Calculated properties

4H-SiC (P63mc), S on C's site next to Sc on Si's site, 4H polytype, charge +1, C3v symmetry
functional: HSE06 at r²SCAN's lattice
interatomic distance d_S–Si from the defect S, averaged over 3 adjacent Si atoms: 2.166 Å